Simulation summary

According to PBEsol, orthorhombic YAu$_4$Ga (Cmmm, No. 65) has a mass per unit volume of 13.73 g/cm^3, a mean NN distance of 2.720 angstrom, a unit cell dimension a of 5.589 angstrom, a unit-cell parameter b of 8.895 angstrom, a c lattice constant of 4.606 angstrom and a mean distance between the Au site and its first-shell neighbors of 2.767 angstrom.